amorphous In-Ga mixed oxide with a molar In-to-Ga ratio of 1:5, Ga atom (bonded to 5 O; 4.00 Å from the defect) at an O vacancy with one H 3.2 Å away (charge -1; as H on metal; the missing O was bonded to 3 Ga; the metals nearest to the vacant site are Ga at 1.6 Å, In at 1.8 Å, Ga at 2.1 Å, Ga at 3.1 Å and Ga at 3.4 Å) by LAK on r²SCAN geometries (remark: such values missed their lab check; a learned potential made the glass; metals trap two of the electrons, and in HSE06 such forms are almost never as stable as charge +1; the sign means little, as η is near 1) => nuclear quadrupole coupling constant C_Q of ⁷¹Ga -12.4 MHz
Ga2O3 (amorphous), Ga atom (bonded to 5 O; 3.23 Å from the defect) at an O vacancy with one H 3.0 Å away (charge -1; as H on metal; the missing O was bonded to 3 Ga; the metals nearest to the vacant site are Ga at 1.0 Å, Ga at 1.8 Å, Ga at 2.5 Å, Ga at 3.0 Å and Ga at 3.2 Å) by HSE06 on r²SCAN geometries (remark: such values missed their lab check; a learned potential made the glass; metals trap two of the electrons; includes a lasting rearrangement of the glass) => nuclear quadrupole coupling constant C_Q of ⁷¹Ga -13.1 MHz
amorphous Ga-Zn mixed oxide with a molar Ga-to-Zn ratio of 5:1, Ga atom (bonded to 5 O; 3.08 Å from the defect) at interstitial H (charge -1; as H on metal; nearest metals Zn at 1.7 Å, Ga at 1.7 Å, Zn at 2.8 Å, Ga at 3.1 Å and Ga at 3.1 Å) by DFT (r2SCAN) (remark: such values missed their lab check; a learned potential made the glass; usually not the lowest form at this charge) => nuclear quadrupole coupling constant C_Q of ⁷¹Ga -17.7 MHz, quadrupolar asymmetry parameter ηQ 0.75
amorphous Ga-Zn mixed oxide with a molar Ga-to-Zn ratio of 2:1, Ga atom (bonded to 5 O; 3.51 Å from the defect) at an O vacancy holding two H (charge +2; as one H on metal and a hydroxyl; the missing O was bonded to 2 Ga and 1 Zn; nearest metals Ga at 1.7 Å, Zn at 2.0 Å, Ga at 2.5 Å, Zn at 2.9 Å and Ga at 3.1 Å) by LAK on r²SCAN geometries (remark: such values missed their lab check; a learned potential made the glass; includes a lasting rearrangement of the glass) => nuclear quadrupole coupling constant C_Q of ⁷¹Ga -13.4 MHz